Computed values

* otherwise H-covered Si(001)-2×1, reaction SnH4(g) → SnH3* + H* (dissociative adsorption) at the two atoms of one dimer (bare Si and bare Si), 2.36 nm² cell: transition-state theory on HSE06-D3(BJ)//r2SCAN+rVV10 with a ωB97M-V cluster correction (remark: r2SCAN+rVV10 missed its lab check on barriers; a lower path may exist) lg(r/s⁻¹) per free surface site, gas → TS, 1 Torr, 1000 °C 4.4
* GaN, vacancy-scandium pair (V_Ga–Sc_Ga), net spin 1 μB at charge -2 and 0 μB at charge -3: r²SCAN (remark: other motions may carry the capture; the carrier moves to other atoms on the way, and a lower barrier may exist; such barriers missed their lab check, and real ones can be far lower) Marcus barrier for hole capture in charge state -3 0.88 eV